Simulation summary

When a Si_Ge-Si_Ge pair in diamond-cubic germanium (#227) (using measured cell parameters, net charge 0) is calculated with r²SCAN (remark: such values missed their lab check; one k-point can split like atoms by about 0.3 eV), the initial-state Ge 2p BE shift vs. the perfect crystal (avg. of 6 atoms, 3.0 Å from defect center) is -0.02 eV, the initial-state Ge 2p BE shift vs. the perfect crystal (avg. of 8 atoms, 4.2 Å from defect center) is 0.00 eV and the initial-state Ge 2p BE shift vs. the perfect crystal (avg. of 2 atoms, 5.0 Å from defect center) is 0.02 eV.